Simulation summary

Calculations on the reaction MoO2Cl2 → MoO2Cl* + Cl* at a full inhibitor layer of pyrrole (bound by pyrrole → C4H4N* + ½ H2; 4.6 per nm²) on clean molybdenum (110) surface (1.54 nm² cell, gas at 10 Pa) with transition-state theory on optB88-vdW//r²SCAN+rVV10 (remark: not checked against measurements; from a constrained structure, not a true saddle; the adsorbed precursor is ionized, so this holds only at about one per cell; the inhibitors move aside, over an unknown barrier; the top may be a constrained point on the way into the layer; with estimated vibrations) yield a log10 of the rate constant from the adsorbed state in s⁻¹ at 400 °C of 9.1. With r²SCAN+rVV10, we obtain for Gd-doped wurtzite AlN with Gd on 33.3% of cation sites ((0001) film at -1% biaxial strain, one quasi-random Al32Gd16N48 cell) (remark: this method missed its lab check) a piezoelectric coupling coefficient k$_t$^2 of 7.9 %. Calculations on fluorine trapped by the silicon vacancy in dinickel silicide (Ni$_2$Si) in Pnma, no. 62 with r2SCAN meta-GGA (remark: not checked against measurements) yield a log10 of the vacancy concentration per host atom required to trap 50% of the F at 100 °C of -29.4, a log10 of the vacancy concentration per host atom required to trap 50% of the F at 400 °C of -16.9 and a log10 of the vacancy concentration per host atom required to trap 50% of the F at 800 °C of -11.1. Calculations on the gas-phase dissociation SiFBrI → SiBrI + F with ωB97M-V//ωB97X-D3(BJ) (remark: not checked against measurements) yield a BDE at 0 K of 4.56 eV. With r²SCAN on HSE06 geometries, we obtain for the $\mathrm{C_{Si}}$–$\mathrm{Ge_{Si}}$ center in alpha-quartz silica (charge +1, spin 1/2, about C1 symmetry, nucleus: Si with 4 O at 1.61 to 1.62 Å, 4.17 Å from the atom with the most spin) a Voronoi spin population of the atom of 0.000 electrons. With rev-vdW-DF2//r²SCAN+rVV10, we obtain for the reaction HfCl4 → HfCl3* + Cl* at a full inhibitor layer of benzaldehyde (bound by benzaldehyde → C7H5O* + ½ H2; 2.5 per nm²), less one molecule per cell, on clean ruthenium (0001) surface (1.57 nm² cell) (remark: not checked against measurements; an unconfirmed saddle; the inhibitors move aside, over an unknown barrier) a transition-state energy relative to the separated reactants of -0.49 eV, an energy barrier with respect to the adsorbed state of 0.80 eV and a ΔE‡ shift of the TS level by the inhibitor (inhibited − uninhibited, best site on each) of 1.84 eV. Calculations on Cu at the coincidence interface of Rh(111) with bcc Ta(110) (one solute atom per 0.75 nm², matched at 6:5 surface cells, rotated by 19.5°, Ta strained by -0.4% and -2.4%) with r2SCAN meta-GGA (remark: not checked against measurements; an idealized interface, with no sites tried inside the Ta; the host has moments that may be an artifact; the conductor would break within itself first) yield a FS segregation energy on the Ta side of the fracture (reference: substitutional solute in bulk Rh, negative = bound) of -0.31 eV. With harmonic transition-state theory on optB88-vdW//rev-vdW-DF2, we obtain for adsorbed MoO$_2$Br$_2$ + adsorbed Si → adsorbed MoO$_2$Br + adsorbed SiBr on Si-terminated tetragonal MoSi$_2$(112) (remark: the same calculation in rev-vdW-DF2 missed its lab check on barriers) a common logarithm of the rate constant of the forward reaction in s⁻¹ per site, at 200 °C and unit coverages of 2.4, a common logarithm of the rate constant of the forward reaction in s⁻¹ per site, at 300 °C and unit coverages of 4.1 and a common logarithm of the rate constant of the forward reaction in s⁻¹ per site, at 400 °C and unit coverages of 5.3. Calculations on the gas-phase abstraction WBr5 + SiH3 → WBr4 + SiH3Br with PBE0-D3(BJ)//ωB97X-D3(BJ) (remark: the same calculation in ωB97M-V missed its lab check on transition metals' reaction enthalpies; strong spin-orbit coupling is left out) yield a reaction enthalpy ΔH$_r$ (298 K) of -195.9 kJ mol⁻¹. With HSE06+rVV10 on r²SCAN+rVV10 geometries, we obtain for Co/1H-MoSe$_2$ free-standing monolayer with one Se2 double vacancy, both Se atoms of a column removed (one Co atom) (remark: the same calculation in r2SCAN+rVV10 missed its lab check) a binding strength at the deepest site, measured from the isolated atom (positive if bound) of 3.15 eV, an E$_{TS}$ − E$_{free}$ atom for penetration through the sheet of -1.21 eV, an energy of the most strongly bound site measured from the adatom state on the pristine sheet of -2.03 eV and an energy at the top of the pass-through path measured from the adatom state on the pristine monolayer of -0.09 eV. With r²SCAN+rVV10, we obtain for the reaction O-H* + MoO2Br2 → O-MoO2Br* + HBr on OH-terminated amorphous Al$_2$O$_3$ (7.2 OH nm⁻²) (1.11 nm² cell) (remark: not checked against measurements; one patch of a glass that a learned potential made; other bonds change too; the slab has a lower form) an energy of the adsorbed products relative to the separated reactants of -1.47 eV, a reaction energy from the separated reactants to the separated products of -0.97 eV and a ΔE$_{des}$ (gaseous product) of 0.51 eV. Calculations on a Cl atom (bonded to Zr, and to Ru of the surface; one of 4 alike) of intact adsorbed ZrCl4 on bare RuAl (110) substrate (coverage 1.00 per nm²) with r²SCAN+rVV10 yield an interatomic distance between bonded Cl and Zr atoms of 2.52 Å, a chlorine–ruthenium bond distance to the surface of 2.52 Å and a vertical distance above the highest heavy atom of the adsorbate-free surface of 2.6 Å.